Calculated properties

1. YNbAsO (space group P4/nmm), neutral vacant arsenic site, 32-atom cell: HSE06 density of states within about 0.4 eV of the Fermi energy 0.313 states/eV per atom
2. Ca2Ni3GaSi4 (space group C222), palladium on the nickel site (4-fold site), 1 in 9: GGA-PBEsol (remark: doubtful: it relaxed to a cell whose proportions differ from the given one's by over 8%) density of states within about 0.4 eV of the Fermi energy 0.382 states/eV per atom
3. Sn12Ge29As (space group Cm): MS2 density of states within about 0.4 eV of the Fermi energy 0.130 states/eV per atom
4. MgIrGe (space group P4/nmm), manganese on the iridium site, 1 in 8: HSE03 density of states within about 0.4 eV of the Fermi energy 0.317 states/eV per atom, electron spin polarization in an energy window around E_F 1.54 %, net magnetic moment of the simulation cell (spin only) 3.343 Bohr magnetons, maximum local spin moment 3.903 Bohr magnetons
5. RbAgInCl6 (space group C2), neutral helium interstitial, 27-atom cell: r²SCAN (remark: doubtful: the average over energy may be far from the value at the Fermi level itself, and can even change the other way) density of states within about 0.4 eV of the Fermi energy 0.319 states/eV per atom
6. BaPtSn3 (space group I4mm), neutral platinum on the tin site (9-fold site), 25-atom cell: r²SCAN density of states within about 0.4 eV of the Fermi energy 0.365 states/eV per atom
7. La8GeSe7 (space group I4/mmm): LDA density of states within about 0.4 eV of the Fermi energy 0.479 states/eV per atom
8. L21 NbRu2Al, bismuth on the niobium site, 25% Bi: GGA-PBEsol density of states within about 0.4 eV of the Fermi energy 0.154 states/eV per atom
9. Pd2Ge (space group P31m), antimony on the palladium site (11-fold site), 1 in 18: optB88-vdW density of states within about 0.4 eV of the Fermi energy 0.263 states/eV per atom
10. La8Ga2Si (space group P-1), neutral interstitial gallium, 33-atom cell: HSE06 density of states within about 0.4 eV of the Fermi energy 0.820 states/eV per atom
11. Co6Ge2Si (space group P-62m): r²SCAN density of states within about 0.4 eV of the Fermi energy 0.845 states/eV per atom, electron spin polarization in an energy window around E_F -71.08 %, maximum local spin moment 1.349 Bohr magnetons
12. Mg2IrAl3 (space group R-3m), neutral vacant iridium site, 24-atom cell: HSE06 density of states within about 0.4 eV of the Fermi energy 0.280 states/eV per atom
13. Mo3VS5Se3 (space group P3m1), neutral vacant selenium site (site 2 of 3), 36-atom cell: LDA density of states within about 0.4 eV of the Fermi energy 0.220 states/eV per atom, electron spin polarization in an energy window around E_F -8.03 %, net magnetic moment of the simulation cell (spin only) 1.958 Bohr magnetons, maximum local spin moment 0.745 Bohr magnetons
14. Zr5Ga3O (space group P63/mcm), tin on the zirconium site (17-fold site), 1 in 20: GGA-PBEsol density of states within about 0.4 eV of the Fermi energy 0.599 states/eV per atom
15. SiC (space group Cm), boron on the carbon site (site 3 of 7), 7.14% B: r²SCAN-L density of states within about 0.4 eV of the Fermi energy 0.037 states/eV per atom
16. ordered Ba0.25Ca0.75Al2 (space group R3m), neutral barium on the calcium site (next to 12 Al, 3 Ba and 1 Ca), 48-atom cell: r²SCAN+SOC density of states within about 0.4 eV of the Fermi energy 0.476 states/eV per atom
17. Ba4PtPd2 (space group I-42d): LDA density of states within about 0.4 eV of the Fermi energy 0.512 states/eV per atom
18. Hf3In4 (space group P4/mbm): r²SCAN density of states within about 0.4 eV of the Fermi energy 0.621 states/eV per atom
19. As10Te3 (space group R-3m), neutral As interstitial, 52-atom cell: LDA density of states within about 0.4 eV of the Fermi energy 0.275 states/eV per atom
20. Ca4Ni3Bi8 (space group P-4m2), neutral vacant bismuth site (site 1 of 4), 30-atom cell: r²SCAN (remark: doubtful: the cells may differ in a second way, such as a distortion that only some of them made, so their differences needn't come from the stated change) density of states within about 0.4 eV of the Fermi energy 0.547 states/eV per atom
21. Mg5YPt (space group Cmcm), Ni substituting for Pt, 1 in 6: r²SCAN density of states within about 0.4 eV of the Fermi energy 0.457 states/eV per atom
22. LaYP2 (space group P4/mmm), neutral vacant lanthanum site, 32-atom cell: N12 density of states within about 0.4 eV of the Fermi energy 0.398 states/eV per atom
23. Rb2KPdF6 (space group I4/m), neutral F vacancy (2-fold site), 30-atom cell: HSE03 density of states within about 0.4 eV of the Fermi energy 0.193 states/eV per atom
24. Mg7In2Ga2 (space group C2/m), cadmium on the indium site, 1 in 6: GGA-PBEsol density of states within about 0.4 eV of the Fermi energy 0.366 states/eV per atom